Simulation summary

r²SCAN on r²SCAN+rVV10 geometries run on free-standing wz-AlN(0001) (bulk space group P6_3mc, thickness of 7 cation layers), 2×2 cell of 33 Å², terminated by 3 OH⁻ (positive face) and 3 H⁺ (negative face), with 1 Al replaced by Lu in the middle layers (remark: not checked against measurements) finished: solution energy (taking up rock-salt LuN and giving off wurtzite AlN) = 2.060 eV per Lu